## AlW4Ta5 (#123)
DFT-HSE06 results
DOS within ~0.2 eV of E_F: 0.388 states/eV per atom

## Au2Ta (#71)
DFT-r2SCAN results
DOS within ~0.2 eV of E_F: 0.362 states/eV per atom
Fermi velocity averaged over the Fermi surface: 5.098 10⁵ m/s
VRH shear modulus G: 65.30 GPa
isotropic Young's modulus in the Voigt–Reuss–Hill (VRH) scheme: 177.2 GPa
isotropic Poisson ratio (VRH): 0.357
polycrystalline longitudinal elastic wave velocity v_l: 3.975 km s⁻¹

## Ni5Co (#189), under biaxial strain of +2% in the (0001) plane, other dimensions fixed
DFT-r2SCAN results
DOS within ~0.2 eV of E_F: 1.422 states/eV per atom
spin polarisation near the Fermi level: -79.23 %
highest spin moment of any atom: 2.068 μB
energy relative to the unstrained structure: 12.25 meV/atom
average in-plane stress (tensile positive): 9.191 GPa

## Au5Zn4Pb (P4/mmm)
LAK results
DOS within ~0.2 eV of E_F: 0.263 states/eV per atom

## MoWP2Sb2 (#8), biaxial ε_∥ = -2.4%, (001) plane
DFT-PBEsol results
DOS within ~0.2 eV of E_F: 0.214 states/eV per atom
energy relative to the unstrained structure: 19.02 meV/atom
average in-plane stress (tensile positive): -7.371 GPa

## Cu4Ag2Ni (#160)
DFT (LDA) results
DOS within ~0.2 eV of E_F: 0.445 states/eV per atom

## SnAlPt2Ca (#129), uniaxial strain ε = -1% along [110]
DFT-r2SCAN results
DOS within ~0.2 eV of E_F: 0.528 states/eV per atom
energy relative to the unstrained structure: -0.076 meV/atom
σ_uniaxial (tensile > 0): -0.156 GPa

## Sc5Co4In (P4/mmm)
DFT-HSE06 results
DOS within ~0.2 eV of E_F: 0.278 states/eV per atom
spin polarisation near the Fermi level: 10.01 %
highest spin moment of any atom: 1.659 μB

## Co2Ag3Ru (#156)
DFT-r2SCAN results
DOS within ~0.2 eV of E_F: 0.675 states/eV per atom
spin polarisation near the Fermi level: -39.16 %
highest spin moment of any atom: 2.085 μB

## Ta2WS2Se4 (P3m1)
DFT (LDA) results
DOS within ~0.2 eV of E_F: 0.543 states/eV per atom

## L12 Pt3Ti, +1% strain along [001], no Poisson relaxation
DFT-PBEsol results
remark: doubtful
DOS within ~0.2 eV of E_F: 0.457 states/eV per atom
Fermi velocity averaged over the Fermi surface: 2.431 10⁵ m/s

## Co4TaTi3 (#166)
DFT-r2SCAN results
remark: doubtful: the cells may be in different spin or electronic states, so their differences needn't come from the stated change
DOS within ~0.2 eV of E_F: 0.894 states/eV per atom

## Pt2Nb (#71)
DFT-r2SCAN results
DOS within ~0.2 eV of E_F: 0.523 states/eV per atom
Fermi velocity averaged over the Fermi surface: 6.428 10⁵ m/s
VRH shear modulus G: 114.4 GPa
isotropic Young's modulus in the Voigt–Reuss–Hill (VRH) scheme: 299.7 GPa
isotropic Poisson ratio (VRH): 0.310
polycrystalline longitudinal elastic wave velocity v_l: 4.959 km s⁻¹

## SiSb (R3m)
rVV10 results
DOS within ~0.2 eV of E_F: 0.034 states/eV per atom
VRH shear modulus G: 19.83 GPa
isotropic Young's modulus in the Voigt–Reuss–Hill (VRH) scheme: 49.12 GPa
elastic tensor component C11: 96.46 GPa
elastic tensor component C12: 25.97 GPa
elastic tensor component C13: 14.36 GPa

## NbSiSe (P4/nmm), +1.6% biaxial strain in the (001) plane
SOGGA results
DOS within ~0.2 eV of E_F: 0.461 states/eV per atom

## LaIrZn (P-62m)
DFT-PBEsol results
DOS within ~0.2 eV of E_F: 0.475 states/eV per atom